First-principles data

compound	space group	functional	result
orthorhombic TaO(PO4)	Pnma	DFT-r2SCAN	percentage change in lattice constant a for a volume change of 1% 0.27; percent change in lattice parameter b per 1% change in volume 0.36; percent c-axis strain at 1% volumetric strain 0.37
monoclinic SiPN3	P2_1	DFT-r2SCAN	dNN(P–N) 1.53 Å; dNN(Si–N) 1.64 Å